[optB88-vdW] YSc2InN in #10: density of states within about 0.4 eV of the Fermi level = 0.485 states/eV per atom
[HSE06+D3(BJ)] MoW3Te8 in #6: calculated band gap = 0.00 eV
[GGA-PBEsol] RhPt3Cu12 in #123, nickel incorporated on the copper sublattice (Ni_Cu) (site 3 of 5), 8.33% Ni doping: density of states within about 0.4 eV of the Fermi level = 0.779 states/eV per atom
[HSE06] Mg2Ru2Sn (100) in #127, 13.2 Å thick film: calculated band gap = 0.00 eV